First-principles data

## (010) SrMg5In6 surface (Cmmm), slab thickness = 21.2 Å
r2SCAN results
remark: doubtful
electronic density of states near the Fermi level (within about 0.2 eV): 0.466 states/eV per atom

## MgZr5Zn4 (P4/mmm)
r2SCAN results
electronic density of states near the Fermi level (within about 0.2 eV): 0.369 states/eV per atom

## (100) PbTe3 surface (P4/nmm), slab thickness = 8.9 Å
HSE12 results
remark: doubtful
electronic density of states near the Fermi level (within about 0.2 eV): 0.261 states/eV per atom

## (001) Ru5Ir6Co surface (Immm), slab thickness = 11.3 Å
r²SCAN+rVV10 results
electronic density of states near the Fermi level (within about 0.2 eV): 1.018 states/eV per atom
spin polarization ratio near the Fermi energy: -11.21 %
highest spin moment of any atom: 1.991 Bohr magnetons

## (111) Ti6Al2C surface (Fm-3m), slab thickness = 14.1 Å
BEEF-vdW results
electronic density of states near the Fermi level (within about 0.2 eV): 1.358 states/eV per atom
spin polarization ratio near the Fermi energy: 5.90 %
highest spin moment of any atom: 0.475 Bohr magnetons

## (110) Au3Ag2In2 surface (C2/m), slab thickness = 7.6 Å
LDA results
electronic density of states near the Fermi level (within about 0.2 eV): 0.316 states/eV per atom

## (100) MgIrZn2 surface (I-4m2), slab thickness = 7.5 Å
LDA results
remark: doubtful
electronic density of states near the Fermi level (within about 0.2 eV): 0.536 states/eV per atom

## (110) Cr3Ru surface (P4/mmm), slab thickness = 4.0 Å
PBEsol results
remark: doubtful
electronic density of states near the Fermi level (within about 0.2 eV): 1.193 states/eV per atom
spin polarization ratio near the Fermi energy: 25.79 %
highest spin moment of any atom: 1.275 Bohr magnetons

## TiVPtSe6 (Cm), sheet, 2 layers
r²SCAN+D3(BJ) results
electronic density of states near the Fermi level (within about 0.2 eV): 0.186 states/eV per atom
spin polarization ratio near the Fermi energy: 54.83 %
highest spin moment of any atom: 1.359 Bohr magnetons

## SrZn (Pnma)
r²SCAN+D3(BJ)-ATM results
electronic density of states near the Fermi level (within about 0.2 eV): 0.811 states/eV per atom

## (100) TiCrN surface (P4/nmm), slab thickness = 5.9 Å
r2SCAN results
remark: doubtful
electronic density of states near the Fermi level (within about 0.2 eV): 0.469 states/eV per atom
spin polarization ratio near the Fermi energy: 35.57 %
highest spin moment of any atom: 2.548 Bohr magnetons

## (100) BaIrRhB2 surface (I-4m2), slab thickness = 5.8 Å
r²SCAN+SOC results
electronic density of states near the Fermi level (within about 0.2 eV): 0.409 states/eV per atom

## Zr3O, slab model of the (11-20) surface, thickness ~11 Å, Ti replacing the outermost Zr atoms
r2SCAN results
electronic density of states near the Fermi level (within about 0.2 eV): 0.635 states/eV per atom
spin polarization ratio near the Fermi energy: 12.62 %
highest spin moment of any atom: 1.142 Bohr magnetons

## Ca2Cu3O5 (Cmmm), (100) surface, 3.8 Å film
r2SCAN results
electronic density of states near the Fermi level (within about 0.2 eV): 0.391 states/eV per atom

## BaPdGeSi2 (I4mm)
HSE12s results
electronic density of states near the Fermi level (within about 0.2 eV): 0.317 states/eV per atom

## Sc3Rh2, slab model of the (0001) surface, thickness ~11 Å, Hf replacing the outermost Sc atoms
PBEsol results
electronic density of states near the Fermi level (within about 0.2 eV): 0.793 states/eV per atom

## (10-10) NbIr3 surface (P63/mmc), slab thickness = 9.6 Å
HSE06 results
electronic density of states near the Fermi level (within about 0.2 eV): 0.589 states/eV per atom

## Li2RuBr6 (P-31m), 2D sheet, 1L
LDA results
electronic density of states near the Fermi level (within about 0.2 eV): 0.663 states/eV per atom
spin polarization ratio near the Fermi energy: -99.38 %
highest spin moment of any atom: 1.363 Bohr magnetons

## (110) CrNi5Zn4 surface (P4/mmm), slab thickness = 3.6 Å
r²SCAN+rVV10 results
electronic density of states near the Fermi level (within about 0.2 eV): 0.869 states/eV per atom

## SrRuSn3 (I4mm), (100) surface, 9.6 Å film
r²SCAN+SOC results
electronic density of states near the Fermi level (within about 0.2 eV): 0.655 states/eV per atom

## (10-10) Zr3Ni4Si2 surface (P-62m), slab thickness = 10.9 Å
r2SCAN results
electronic density of states near the Fermi level (within about 0.2 eV): 0.867 states/eV per atom

## BaMgAu, slab model of the (101) surface, thickness: approx. 12 Å, indexing: ordered cell
PBEsol results
electronic density of states near the Fermi level (within about 0.2 eV): 0.768 states/eV per atom

## (100) La2Ni2Ga surface (P4/mbm), slab thickness = 7.2 Å
LDA results
electronic density of states near the Fermi level (within about 0.2 eV): 0.694 states/eV per atom

## MgYPt2, slab model of the (110) surface, ca. 7 Å thick
r2SCAN results
remark: doubtful
electronic density of states near the Fermi level (within about 0.2 eV): 0.283 states/eV per atom